Calculated properties

crystal	symmetry	functional	volume per atom [Å^3/atom]
Cd₂V₄O₉F₂	Cm, monoclinic	PBE+U	12.4
ordered HgSe₀.₂Te₀.₈	Cm, monoclinic	RPBE	37.0